formula	symmetry	system	method	remark	result
Y$_{2}$Sc$_{3}$InN$_{6}$	Pm, #6	-	PET-MAD-S 1.6 (machine-learned potential)	-	formation enthalpy -1.67 eV atom⁻¹
Hf$_{3}$ZrTe$_{4}$SSe$_{3}$	Cm, #8	-	MACE-MPA-0 (machine-learned potential)	doubtful: it includes the strain energy of another functional's geometry	formation enthalpy -1.11 eV atom⁻¹
Sn$_{3}$S$_{5}$Se	P3m1, #156	P-for-Se substitution (P$_{Se}$), 1/4 substitution	PBE+D3(BJ)	-	length of lattice vector a 3.676 Å; c lattice constant 17.73 Å; avg. dopant–NN distance (3 neighbors) 2.624 Å; relative change in volume per atom -0.490 %
ordered HfSe$_{0.75}$Te$_{1.25}$	P3m1, #156	-	GGA-PBE	doubtful: it includes the strain energy of another functional's geometry	formation enthalpy -0.99 eV atom⁻¹
B2 PdAl	Pm-3m	-	GGA-PBEsol	-	mean density of states in a window of roughly ±0.2 eV centred on E$_{F}$ 0.315 states/eV per atom; average electron speed at the Fermi level 10.66 10⁵ m/s
ordered SrSe$_{0.5}$S$_{0.5}$	P4/mmm, #123	(110) surface, slab thickness = 15.5 Å	DFT-LDA	-	theoretical E$_{g}$^dir 2.430 eV
W$_{2}$CuAl$_{5}$	P4/mmm, #123	In-for-Al substitution (In$_{Al}$) (next to 6 Al, 2 Cu and 4 W), 1/20 substitution	GGA-PBEsol	-	mean density of states in a window of roughly ±0.4 eV centred on E$_{F}$ 0.173 states/eV per atom
TiWNi$_{4}$	C2/m, #12	(100) surface, slab thickness = 3.9 Å	GGA-PBEsol	-	E$_{vac}$ − E$_{F}$ 4.95 eV